DFT results

With HSE06 hybrid DFT, we obtain for NaAg7Cr8Hf8S32 (Fmm2) a calculated E$_{gap}$ of 1.7 eV.
With HSE06 hybrid DFT, we obtain for Pb3GeO5 (P21) a calculated smallest direct gap of 3.48 eV, a calculated fundamental gap including spin–orbit effects of 3.15 eV, a density of 7.97 g cm⁻³ and a formation energy ΔE$_{cp}$ relative to the most competing phases of 4 meV/atom.
Calculations on a Mn$_2$AlSi(112) slab (I4/mmm) with r2SCAN meta-GGA (remark: on (112), next to Mn) yield an E$_a$(H$_2$* dissociation, r2SCAN) of 0.07 eV and an energy of the H$_2$ dissociation transition state with the r2SCAN functional of -0.06 eV.
With r2SCAN meta-GGA, we obtain for a BeZnGe$_2$As$_4$(110) slab (I$\bar{4}$) a surface energy γ of 0.8 J/m^2.
Calculations on the (101) surface of BaSrSb3 (Pnna) with r2SCAN meta-GGA (remark: on (101), N next to Ba and Sr, H to Sb and Sr) yield an E$_a$(NH$_3$* dissociation, r2SCAN) of 1.27 eV, a NH$_3$ dissociation barrier starting from the gas-phase molecule at the r2SCAN level of 0.44 eV and an energy of the NH$_3$ dissociation transition state with the r2SCAN functional of 0.444 eV.
With r2SCAN meta-GGA, we obtain for a Hf$_3$IrCu$_2$(0001) slab (P$\bar{3}$m1) a surface energy γ of 1.8 J/m^2.
With r2SCAN with the RPA's correction, we obtain for the neutral v$_\text{O}$ defect in InVO$_4$ (Cmcm) a formation energy of a neutral O vacancy including the random phase approximation correction of 4.54 eV.
With r2SCAN meta-GGA, we obtain for Ce$_3$PI$_3$ (I4$_1$32) (remark: the magnetic order is undecided) a magnetization M of 0.6 μB/atom.